Calculations on an isolated pair of neutral As and Pb atoms (lowest electronic state found, head-on collision, by centre-of-mass energy) with scalar-relativistic r2SCAN (remark: not checked against measurements) yield a distance of closest approach r0 at E = 300 eV of 0.944 angstrom, a distance of closest approach r0 at E = 1000 eV of 0.700 angstrom and a distance of closest approach r0 at E = 3000 eV of 0.512 angstrom. Calculations on an isolated pair of neutral As atoms (lowest electronic state found, head-on collision, by centre-of-mass energy) with scalar-relativistic r2SCAN (remark: not checked against measurements) yield a distance of closest approach r0 at E = 1 eV of 1.664 angstrom, a distance of closest approach r0 at E = 3 eV of 1.609 angstrom, a distance of closest approach r0 at E = 10 eV of 1.479 angstrom, a distance of closest approach r0 at E = 30 eV of 1.289 angstrom, a distance of closest approach r0 at E = 100 eV of 1.031 angstrom and a distance of closest approach r0 at E = 300 eV of 0.809 angstrom.